According to r2SCAN, MgZnGa14 [Cmmm] has a hyperbolic window width of 0.00 eV and an avg. Im ε_inter for λ from 800 to 2500 nm of 112.
According to r2SCAN, ScNbPt2Sn2 [Pmn21] has a heat of formation of -0.94 eV atom⁻¹.